First-principles data

| Crystal | Space group | Case | Method | Remark | Ionization potential [eV] |
|---|---|---|---|---|---|
| SrTiF6 | - | (110) surface slab, roughly 9 angstroms thick, using the ordered phase's crystallographic axes, outermost fluorine atoms replaced by chlorine | GGA-PBEsol | - | 5.6 |
| Ga3AlN2As2 | Cm | (010) surface, 5.3 Å film | r2SCAN+SOC | - | 5.3 |
| Bi3SbS2Te4 | Pm | sheet, 1 layer | r2SCAN+D3(BJ) | doubtful | 5.3 |
| RbAlO2 | I-42d | (110)-oriented surface, thickness t = 11.9 Å | GGA-PBEsol | - | 4.7 |
| Bi2Se3 | R-3c | (0001) surface, 13.0 Å film | GGA-PBEsol | - | 4.8 |
| InAlTe3 | P21/c | (010) surface, 4.1 Å film | GGA-PBEsol | - | 5.2 |
| Ba2PN3 | P-1 | (001)-oriented surface, thickness t = 18.8 Å | HISS+SOC | - | 4.1 |
| YScAl2N4 | R3m | (11-20)-oriented surface, thickness t = 6.2 Å | r2SCAN+SOC | - | 3.9 |
| CsBi2F7 | - | (100) surface slab, slab thickness of about 7 Å, surface indexed in the ordered cell | r²SCAN | - | 6.7 |
| Rb2HOCl | P21/m | (010) surface, 4.4 Å film | HSE | - | 5.7 |
| Ac2Cu2O5 | C2/m | (110)-oriented surface, thickness t = 7.8 Å | SG4 | - | 3.3 |
| ErVO4 | I41/a | (001)-oriented surface, thickness t = 8.3 Å | HSE | - | 8.4 |
| RbLi2F3 | Immm | (100)-oriented surface, thickness t = 9.6 Å | GGA-PBEsol | - | 6.9 |
| Mg2Cd3SSe4 | R3m | (11-20)-oriented surface, thickness t = 6.3 Å | HISS | - | 6.7 |
| BaAg2SnS2Se2 | C2 | (100)-oriented surface, thickness t = 12.3 Å | GGA-PBEsol | - | 4.7 |
| KGaPo2 | I4/mcm | (100)-oriented surface, thickness t = 8.7 Å | HSE | - | 5.4 |
| YScSb2 | - | (001) film, about 8 Å thick ({110} on the underlying cubic axes), with As for the outermost Sb | r²SCAN | - | 3.8 |
| CsAlSe2 | C2/c | (001)-oriented surface, thickness t = 5.5 Å | HSE | - | 5.4 |
| Hg5S2Se2Te | I-4m2 | (100)-oriented surface, thickness t = 8.7 Å | GGA-PBEsol | - | 5.1 |
| La2WN4 | Fddd | (010)-oriented surface, thickness t = 10.6 Å | GGA-PBEsol | - | 4.1 |
| PbHfO3 | R-3 | (10-11)-oriented surface, thickness t = 13.9 Å | r2SCAN+SOC | - | 5.6 |
| ULa2O6 | P-3m1 | (11-20)-oriented surface, thickness t = 7.8 Å | GGA-PBEsol | - | 4.8 |
| ZrSnSe4 | P2/c | sheet, 1 layer | HSEsol | doubtful: this k-mesh is coarse for a metal | 6.6 |
| NaCrF6 | Fm-3m | (001)-oriented surface, thickness t = 8.1 Å | r2SCAN+rVV10 | - | 8.2 |
| rutile MgF2 | P42/mnm | (101) surface, 12.8 Å film | DFT-LDA | - | 8.7 |
| Hf2Zr2S7Se | Cm | freestanding sheet, 1-layer-thick film | v2-sregTM | - | 6.4 |
| Li2Ba2PSb | P-6m2 | (11-20)-oriented surface, thickness t = 4.7 Å | DFT-LDA | - | 2.9 |
| ordered In0.5Al0.5Bi | I-42d | (110)-oriented surface, thickness t = 7.0 Å | r²SCAN | - | 4.5 |
| MgPbSe2 | C2/m | (100)-oriented surface, thickness t = 10.1 Å | MS1 | - | 4.0 |
| GeTe2 | - | (001) surface slab, thickness: approx. 12 Å | GGA-PBEsol | - | 5.1 |
| ScAg2InO4 | P-3m1 | (10-10)-oriented surface, thickness t = 14.0 Å | BLYP | - | 5.2 |
| YCuOSe | P4/nmm | (100)-oriented surface, thickness t = 3.8 Å | r²SCAN | - | 4.2 |